compound & space group & theory & transverse speed of sound in a polycrystal [km/s] & elastic Debye temperature [K] \\
\hline
Cs3K3Te2SSe3 & R3 & DFT-r2SCAN & 1.406 & 133.6 \\